| compound | symmetry | system | functional | result | expt. |
|---|---|---|---|---|---|
| Ga2Sc2BN5 | Imm2 | - | DFT-PBEsol | lowest zone-center optical phonon frequency (negative if imaginary) -383.8 1/cm; ε_∞ (isotropic average) 6.727; long-wavelength index of refraction (isotropic average) 2.594 | - |
| tilasite (CaMgAsO4F) | - | at 8 GPa | DFT-PBEsol | lowest zone-center optical phonon frequency (negative if imaginary) 48.91 1/cm; ε_∞ (isotropic average) 3.090; long-wavelength index of refraction (isotropic average) 1.758 | CaMgAsO4F (tilasite, C2/c) at ambient pressure: refractive index 1.66 (single crystal, at 589 nm, single listed index) |
| CaYPS | R3m | - | PET-OMAD-S (machine-learned potential) | lowest zone-center optical phonon frequency (negative if imaginary) 146.3 1/cm | - |
| Ga2B2AsP3 | Pm | - | SevenNet-l3i5 (machine-learned potential) | lowest zone-center optical phonon frequency (negative if imaginary) 87.71 1/cm | - |
| CsRbAuF6 | Cm | +2% biaxial strain parallel to (010) | DFT-r2SCAN | lowest zone-center optical phonon frequency (negative if imaginary) 52.79 1/cm | - |
| ZnTiN2 | P3m1 | - | PET-OMAD-S (machine-learned potential) | lowest zone-center optical phonon frequency (negative if imaginary) 53.01 1/cm | - |
| AuLi4 | I4/mmm | - | DFT-PBEsol | lowest zone-center optical phonon frequency (negative if imaginary) 144.2 1/cm | - |
| rhombohedral MoS2 | - | uniaxial strain ∥ [1-100]: -1% | r2SCAN+D3(BJ) | lowest zone-center optical phonon frequency (negative if imaginary) 289.7 1/cm | - |
| TiRuNiAl | P4mm | - | MACE-MPA-0 (machine-learned potential) | lowest zone-center optical phonon frequency (negative if imaginary) 150.5 1/cm | - |
| chalcostibite CuSbS2 | Pnma | - | DFT-HSE06 | lowest zone-center optical phonon frequency (negative if imaginary) 33.89 1/cm | - |
| Zn8S3SeTe4 | P3m1 | - | Stillinger-Weber (force field) | lowest zone-center optical phonon frequency (negative if imaginary) 27.95 1/cm | - |
| Al5P3As2 | R3m | +2.4% biaxial strain parallel to (0001) | DFT-r2SCAN | lowest zone-center optical phonon frequency (negative if imaginary) 61.36 1/cm; direction-averaged lattice contribution to the thermal conductivity at 300 K 47.41 W/mK; κ_lat ⊥ c at 300 K 56.93 W/mK; mean κ_lat of the monoisotopic crystal at T = 300 K 47.41 W/mK | - |
| NaTl2GaF6 | P-3m1 | - | DFT-PBEsol | lowest zone-center optical phonon frequency (negative if imaginary) 25.02 1/cm; ε_∞ (isotropic average) 2.558; long-wavelength index of refraction (isotropic average) 1.599; Δn (n_e − n_o) -0.157 | - |
| InSb-I | - | uniaxial strain ∥ [110]: +2% | PET-OMAD-S+D3(BJ) (machine-learned potential) | lowest zone-center optical phonon frequency (negative if imaginary) 180.3 1/cm; direction-averaged lattice contribution to the thermal conductivity at 300 K 12.35 W/mK; mean κ_lat of the monoisotopic crystal at T = 300 K 12.42 W/mK | unstrained InSb (zincblende, F-43m): thermal conductivity 18 W/(m K) (298 K) |
| titanite-type CaGe2O5 | C2/c | uniaxial strain ∥ [010]: -3% | DFT-PBEsol | lowest zone-center optical phonon frequency (negative if imaginary) 81.94 1/cm; ε_∞ (isotropic average) 3.856; long-wavelength index of refraction (isotropic average) 1.964 | - |
| PbSnSSe | R3m | +1.6% biaxial strain parallel to (0001) | DFT-r2SCAN | lowest zone-center optical phonon frequency (negative if imaginary) -62.05 1/cm | - |